Compound & Symmetry & Case & Method & Result \\
\hline
triclinic TiNaSi$_{2}$O$_{6}$ & - & - & r2SCAN+U & E$_{f}$ -3.05 eV atom⁻¹ \\
PbBi$_{6}$O$_{20}$P$_{4}$ & P-1, triclinic & p-type conduction & HSE06 with spin–orbit coupling & (S²σ/τ)_max at room temperature 5.8 ×10¹⁰ W/(m K² s); (S²σ/τ)_max at T = 600 K 9.2 ×10¹⁰ W/(m K² s); (S²σ/τ)_max at T = 900 K 11 ×10¹⁰ W/(m K² s) \\